Calculated properties

Crystal  Space group  System  Method  Remark  Result
SiO2 (amorphous, 4.1 surface OH per nm²)  -  surface O atom (bonded to Si, and to V of the adsorbate; accepting an H bond from O; 0.6 Å below the adsorbate-free surface's top heavy atom; one of 2 alike) beside the adsorbed product of the step O-H* + O-VO(OiPr)2* → (O)2VO(OiPr)* + iPrOH (earlier: VO(OiPr)3 binds at O-H and loses OiPr as iPrOH), adsorbed at a surface density of 0.69 × 10¹⁴ per cm²  r2SCAN ΔSCF on r2SCAN+rVV10 geometries  its lab check passed, but had no case like this; one small patch, and a learned potential made the glass; the surface is metastable, as it has a lower form; the product may have lower forms  core-level O 1s binding energy (from the vacuum level of the adsorbate-free surface, calibrated to one measured line) 537.65 eV; core-level O 1s binding-energy shift (relative to the substrate's own line) -0.56 eV; initial-state part of the O 1s shift (relative to the substrate's own line) 0.18 eV; final-state (screening) part of the O 1s shift (relative to the substrate's own line) -0.74 eV
monoclinic HfO2  P21/c  Sn on Hf's site next to W on Hf's site, charge 0, spin 1, about C1 symmetry, nucleus: O with 1 W at 2.04 Å, 1 Hf at 2.05 Å and 1 Sn at 2.10 Å, 2.04 Å from the atom with the most spin  PBEsol on HSE06 geometries  -  isotropic ¹⁷O hyperfine coupling a 1.96 MHz; axial ¹⁷O hyperfine coupling b (A∥ = a + 2b) -4.28 MHz; quadrupole coupling eQVzz/h of ¹⁷O 3.00 MHz; net spin on the atom (in its Voronoi cell) 0.091 electrons